First-principles data

BaPuO2 [R-3m] | r2SCAN+U | heat of formation: -2.9 eV atom⁻¹
La2AgZn3Sn4 [P-4m2] | r²SCAN | zinc 3d occupation number per atom: 9.9 | normalized first moment of the occupied Zn 3d projected density of states about E_F: -8.17 eV | tin 5s occupation number per atom: 1.5 | normalized first moment of the occupied Sn 5s projected density of states about E_F: -7.91 eV | tin 5p occupation number per atom: 3.3 | normalized first moment of the occupied Sn 5p projected density of states about E_F: -3.20 eV
RaPdTeO6 [P312] | r2SCAN shifted to the HSE06 gap | direct-transition absorption onset at α = 1 × 10⁴ cm⁻¹: 3.36 eV | calculated absorption onset relative to the band gap: 0.08 eV | direct-transition absorption onset at α = 10 × 10⁴ cm⁻¹: 3.66 eV | linear absorption coefficient (direct transitions, 589 nm): 0.00 per μm | theoretical maximum power conversion efficiency of a 0.5 μm thick solar cell from direct absorption: 1.9 %
TlSnAsTe3 [P2_1/m] | r2SCAN+rVV10 | average QTAIM atomic volume of Tl: 30.7 Å3 | average QTAIM atomic volume of Sn: 23.6 Å3 | average QTAIM atomic volume of As: 23.7 Å3 | average QTAIM atomic volume of Te: 39.8 Å3